- Co substituting for Al at the Σ5 (310)[001] symmetric tilt grain boundary in CsCl-type NiAl, one solute atom per 0.78 nm²: RPBE (remark: not checked against measurements) min E_seg vs. substitutional solute in bulk NiAl (E_seg < 0: segregation favored) -0.42 eV